C2/m β-Ga₂O₃ with 2.5% Mo substitution on the Ga sublattice (9.5×10²⁰ dopants/cm³), ordered neutral dopants, site CN = 6 (O neighbors), undoped-host lattice (r2SCAN), w/o SOC by TASK on r²SCAN geometries (remark: not checked against measurements) => calculated mean energy of the second-lowest majority-spin impurity band in the gap (above the valence band edge) 2.86 eV, calculated bottom of the second-lowest majority-spin impurity band in the gap (above the valence band edge) 2.85 eV, calculated top of the second-lowest majority-spin impurity band in the gap (above the valence band edge) 2.88 eV, filling of the second-lowest majority-spin impurity band in the gap 100 %, share on Mo of the second-lowest majority-spin impurity band in the gap 79 %, fraction of the second-lowest majority-spin in-gap impurity band localized on the neighbors of Mo 15 %
4H-SiC, gold substitutional on silicon, at the h site of Si, total magnetic moment 1 μ_B for q = -2 and 0 μ_B for q = -3 by r²SCAN (remark: such barriers missed their lab check, and real ones can be far lower) => classical thermal barrier for electron capture from the 1D configuration-coordinate model, starting charge state -2 0.00 eV, activation barrier for capture of an electron at charge -2, Marcus model 0.00 eV
SiH₃(NiPr₂) adsorbed on the clean TiN(100) surface, 0.86 intact molecules per nm² by vdW-DF2 (remark: the same calculation in r2SCAN+rVV10 missed its lab check) => adsorbate binding energy E_b (more negative = stronger binding) -0.69 eV
amorphous In-Ga oxide (In:Ga = 2:1), O atom (neighbours Ga at 2.04 Å (which has 6 O), In at 2.12 Å (5 O), In at 2.19 Å (6 O), In at 2.26 Å (7 O)), defect-free, quenched sample 2 by r²SCAN (remark: not checked against measurements; a learned potential made the glass) => initial-state chemical shift of the O 1s binding energy from its mean in the defect-free film 0.57 eV
a free-standing (01-12) film of 8 cation layers cut from α (corundum, R-3c) Al2O3, indexed on a 4.8 × 4.8 × 13.0 Å cell, in-plane lattice relaxed, with areas as cut, bare by r²SCAN+rVV10 (remark: not checked against measurements; the k-mesh can miss a band edge) => two-surface average ionization energy (IE) 6.58 eV, electron affinity averaged over both surfaces 1.73 eV, calculated energy band gap (counting any surface states) 4.8 eV
β-Si₃N₄(0001) with surface densities of 6.0 nm⁻² for NH₂ and 6.0 nm⁻² for NH, loss peak (mostly the bend of NH bonded to two Si) in the infrared difference spectrum (after less before, reacting groups only, field normal to the surface, 20 cm-1 line width) of the step N-H* + SiMe2(NMe2)2 → N-SiMe2(NMe2)* + HNMe2, simulation cell of 1.5 nm² by r²SCAN+rVV10 (remark: such values missed their lab check in r2SCAN+rVV10; the product may have lower forms) => harmonic wavenumber 1213 cm⁻¹
diamond (C), copper interstitial defect, q = +1, n_def = 1 × 10²⁰ cm⁻³, no scattering by free carriers by r²SCAN + T-matrix and Boltzmann transport (remark: this method missed its lab check on dopants that give free carriers; may not be converged in the phonon mesh; rough, as a distortion around the defect is nearly unstable) => phonon thermal conductivity k_ph at room temperature for a Casimir length of 20 nm 54.2 W m⁻¹ K⁻¹, phonon thermal conductivity k_ph at room temperature for a Casimir length of 100 nm 122 W m⁻¹ K⁻¹, phonon thermal conductivity k_ph at room temperature for a Casimir length of 1000 nm 203 W m⁻¹ K⁻¹
isolated slab with 8 metal-atom layers built from bulk P21/c Hf₀.₅Zr₀.₅O₂ in the (1̄01) orientation, cations ordered in alternating Hf and Zr planes, 1 HCl per surface, in-plane cell area 35 Å² by r²SCAN+rVV10 (remark: not checked against measurements; sensitive to the arrangement of H; the k-mesh can miss a band edge) => average bulk-based EA of the two surfaces 3.84 eV
gaseous TiCl3(NC4H8), name: trichloro(pyrrolidino)titanium by ωB97X-D3(BJ) => shortest Ti–Cl bond length (central atom to ligand) 2.188 angstrom, longest center-to-ligand Ti–Cl distance 2.206 angstrom, Ti–N interatomic distance 1.805 angstrom, Cl-Ti-Cl bond angle (min.) 110 degrees, largest Cl–Ti–Cl bond angle 115 degrees, θ(Cl–Ti–N) 106 degrees
pristine W(110), reaction [C5H14NSi]* + AlCl3 → Cl* + [C5H14NSi]AlCl2* at a full inhibitor layer of (dimethylamino)trimethylsilane (bound by SiMe3(NMe2) → SiC5H14N* + ½ H2; 2.0 per nm²), in-plane cell area 1.48 nm², pressure of the gas 10 Pa by transition-state theory on rev-vdW-DF2//r²SCAN+rVV10 (remark: not checked against measurements; a higher saddle may lie on the way; from a constrained structure, not a true saddle; other bonds change too; with estimated vibrations) => base-10 logarithm of the per-site net rate in s⁻¹ at 150 °C, assuming no competing reactions -7.4, base-10 logarithm of the per-site net rate in s⁻¹ at 250 °C, assuming no competing reactions -4.7, base-10 logarithm of the per-site net rate in s⁻¹ at 350 °C, assuming no competing reactions -3.8
a-SiO₂ with an OH site density of 4.1 sites/nm², reaction O-H* + Ru(C6H6)(chd) → O-Ru(C6H6)(chd·H)* (Ru(C6H6)(chd) = (benzene)(1,3-cyclohexadiene)ruthenium) at a full inhibitor layer of acetic acid (bound by AcOH + OH* → C2H3O2* + H2O; 3.4 per nm²), less one molecule per cell,, supercell area of 1.45 nm² by optB88-vdW//r²SCAN+rVV10 (remark: not checked against measurements; a spectator ligand has slipped on or left its metal; an unconfirmed saddle; one patch of a glass that a learned potential made; the slab has a lower form) => transition-state energy relative to the separated reactants 0.51 eV, activation barrier relative to the adsorbed state 1.44 eV, E_TS(inhibited) − E_TS(uninhibited), each at its best site 1.04 eV
unsupported (001) nanosheet comprising 6 cationic layers of t-HfO₂ (P42/nmc), orientation given for a 3.6 × 3.6 × 5.2 Å bulk cell, each surface carrying 3 adsorbed H₂O per 25 Å² by PBEsol on r²SCAN+rVV10 geometries (remark: not checked against measurements; the film left that phase as it relaxed, and what it became depends on the search; some molecules are loosely bound and turn easily; sensitive to the arrangement of H) => abs. face-to-face vacuum-level offset 0.04 eV
gas-phase reaction AsH2(NEtMe) → AsH + HNEtMe by transition-state theory on ωB97M(2)//PBE0-D3(BJ) (remark: not checked against measurements; the products need a change of spin) => common logarithm of the unimolecular rate coefficient in the high-pressure limit (s⁻¹), 200 °C -6.3, common logarithm of the unimolecular rate coefficient in the high-pressure limit (s⁻¹), 300 °C -2.9, common logarithm of the unimolecular rate coefficient in the high-pressure limit (s⁻¹), 400 °C -0.4
CCCHCHCC on Mo(111) by RPBE//rev-vdW-DF2 (remark: the same calculation in rev-vdW-DF2 missed its lab check) => formation energy relative to CH₄(g) and H₂(g) 6.86 eV
SiH₄* → SiH₃* + H* on Rh(111) precovered with 4.0 Cl/nm², A = 1.01 nm² by r²SCAN+rVV10//rev-vdW-DF2 (remark: the same calculation in rev-vdW-DF2 missed its lab check on clean surfaces' barriers; any barrier to entering the layer is left out; no saddle was found on the path; the slab's lower magnetic state isn't used; further bonds break past the saddle) => peak energy of the proposed reaction pathway with respect to the gaseous reactant -0.52 eV
gas-phase reaction SnMe3(NHEt) → SnHMe3 + HN=CHMe by r²SCAN-D4//PBE0-D3(BJ) (remark: not checked against measurements) => ΔH(298 K) of reaction 86.7 kJ mol⁻¹
gaseous InH(OH)2⁺, doublet, rearranged, cation of: hydridodihydroxoindium by ωB97X-D3(BJ) => net atomic charge of indium in the Hirshfeld scheme 0.87 e, Hirshfeld spin on In 0.71
in-layer W interstitial defect in free-standing ML 2H-WSe₂ by r²SCAN+rVV10+SOC (remark: such values missed their lab check) => charge-state transition level (2+/+) referenced to the VBM -0.70 eV, charge-state transition level (2+/+) under the CBM 2.11 eV, vacuum-aligned ε(+2/+1) -5.79 eV
the reaction Al(CH3CH(CH2)CH3)3* → Al(CH3CH(CH2)CH3)2* + CH3CH(CH2)CH3* on Al/Ir-terminated IrAl(110) by optB88-vdW//rev-vdW-DF2 (remark: this method puts whole depositions too far uphill) => reaction energy with each species adsorbed separately -0.95 eV
gaseous LaCl2(NMe2), name: dichloro(dimethylamido)lanthanum by B2GP-PLYP-D3(BJ)//ωB97X-D3(BJ) (remark: not checked against measurements) => VIE 8.43 eV, adiabatic ionization energy 7.63 eV, vertical first electron affinity 0.87 eV, adiabatic electron affinity (AEA) 0.97 eV, VDE (anion) 1.07 eV
non-crystalline InGaZnO₄ formed by cooling at 270 kelvin per picosecond, Ga atom (bonded to 4 O; to 5 O without the defect; 2.35 Å from the defect) at an O vacancy holding one H (charge +1; as H on metal; the missing O was bonded to 2 In and 2 Ga; nearest metals Ga at 1.8 Å, In at 2.1 Å, Ga at 2.3 Å, In at 2.5 Å and In at 3.6 Å) by LAK on r²SCAN geometries (remark: such values missed their lab check; a learned potential made the glass) => ⁷¹Ga QCC (C_Q) -13.9 MHz
non-crystalline In–Ga–Zn oxide with [In]:[Ga]:[Zn] = 5:1:6, O atom (neighbours Ga at 1.88 Å (which has 5 O), Zn at 2.00 Å (4 O), In at 2.12 Å (6 O); 2.57 Å from the defect) at an O vacancy holding two H (charge +1; as two H on metals; the missing O was bonded to 4 Zn; nearest metals Zn at 1.8 Å, Zn at 1.9 Å, Zn at 1.9 Å, Zn at 2.1 Å and Ga at 3.5 Å) by LAK on r²SCAN geometries (remark: a learned potential made the glass; the structure isn't a minimum in HSE06; this form is never the stable one in HSE06) => N_s↑ − N_s↓ in the atom's PAW sphere 0.002 electrons, p spin population ρ_p inside the atom's PAW sphere 0.062 electrons
gas-phase addition of H₂O to MoOCl₃ to form Mo(OH)₂Cl₃ by ωB97X-D3(BJ) => S(TS) − S(separated reactants) at 298 K and 1 bar on the doublet spin surface -161.8 J/(mol K), ZPVE term in the enthalpy barrier for the doublet channel with respect to infinitely separated reactants -0.2 kJ mol⁻¹
isolated system of one neutral nitrogen atom and one neutral tantalum atom, lowest state found, impact parameter b = 0, vs. E_cm by scalar-relativistic LDA (remark: not checked against measurements) => r_min at 300 eV 0.655 angstrom, r_min at 1000 eV 0.4564 angstrom, r_min at 3000 eV 0.3077 angstrom